Calculated properties

According to PET-MAD-S 1.6 (machine-learned potential), As1 B4 P1 Sb2 (#25) (remark: without LO-TO splitting) has a highest optical phonon frequency at Γ of 733 cm-1.
At the PET-OMat-S (machine-learned potential) level, O4 Pb2 V1 (#139) (remark: without LO-TO splitting) shows a highest optical phonon frequency at Γ of 536 cm-1.